clean amorphous HfO2 after addition of HCl at 7.5 nm⁻², recoil ejection of HfCl4 from the surface, 4.046 eV outward recoil normal to the surface applied to all of HfCl4 including shared ligands, one trajectory, 2 Hf-Cl and 2 Cl-Hf bonds to the surface, Hf 2.09 Å below the highest atom, A = 1.19 nm², T = 0 K | r2SCAN molecular dynamics (remark: may be off, as the trajectory didn't conserve energy well; a learned potential made the glass) | out-of-plane translational kinetic energy of the HfCl4 group at time 514.3 fs: 0.32 eV | out-of-plane translational kinetic energy of the HfCl4 group at time 625.3 fs: 0.34 eV | out-of-plane translational kinetic energy of the HfCl4 group at time 737.8 fs: 0.33 eV